Formula	Symmetry	Case	Method	Result
Pt₅SnSb (platinum tin antimonide)	P4/mmm	cadmium incorporated on the antimony sublattice (Cd_Sb), site fraction 1/4	r2SCAN-L	density of states within about 0.4 eV of the Fermi level 0.298 states/eV per atom
MgScZn₃ intermetallic	P2₁/m	neutral scandium vacancy (V_Sc), 40-atom supercell	HSEsol	density of states within about 0.4 eV of the Fermi level 0.396 states/eV per atom
CrPt6Cu	Fm-3m	neutral Cu vacancy, 32-atom cell	PBEsol	density of states within about 0.4 eV of the Fermi level 1.081 states/eV per atom; spin polarisation near the Fermi level 20.88 %; largest spin moment on one atom 2.339 μB
RbEuO2	R-3m	neutral Eu interstitial, 28-atom cell	HSE06	density of states within about 0.4 eV of the Fermi level 0.263 states/eV per atom; spin polarisation near the Fermi level 100 %; net spin moment of the cell 51 μB; largest spin moment on one atom 6.668 μB
Mo₄GaTe₄S₄	I4̄m2	chlorine incorporated on the sulfur sublattice (Cl_S), site fraction 1/8	HSE06	density of states within about 0.4 eV of the Fermi level 0.033 states/eV per atom; spin polarisation near the Fermi level -30.66 %; net spin moment of the cell 1 μB; largest spin moment on one atom 0.210 μB
RhZn₁₅ intermetallic	P312	-	r2SCAN	density of states within about 0.4 eV of the Fermi level 0.225 states/eV per atom
Sn₃Si₁₁C₂	P3m1	phosphorus incorporated on the silicon sublattice (P_Si) (site 10 of 11), P doping level: 9.09%	vdW-DF3-opt1	density of states within about 0.4 eV of the Fermi level 0.214 states/eV per atom
Zr₆RuIn intermetallic	R3̄	-	HISS	density of states within about 0.4 eV of the Fermi level 0.715 states/eV per atom
MoB₃ (molybdenum boride)	R3̄m	gallium incorporated on the boron sublattice (Ga_B), site fraction 1/24	HISS	density of states within about 0.4 eV of the Fermi level 0.087 states/eV per atom
Y₅Pd₂Ag intermetallic	Fmmm	-	PBEsol	density of states within about 0.4 eV of the Fermi level 1.094 states/eV per atom
ZnNiGaO₄ (zinc nickel gallium oxide)	Imma	gold incorporated on the zinc sublattice (Au_Zn), site fraction 1/4	r2SCAN+rVV10	density of states within about 0.4 eV of the Fermi level 0.213 states/eV per atom; spin polarisation near the Fermi level 84.22 %; net spin moment of the cell 3 μB; largest spin moment on one atom 1.090 μB
SrCa₂Ga₂ intermetallic	P4/mbm	lanthanum incorporated on the strontium sublattice (La_Sr), site fraction 1/6	r2SCAN+SOC	density of states within about 0.4 eV of the Fermi level 0.730 states/eV per atom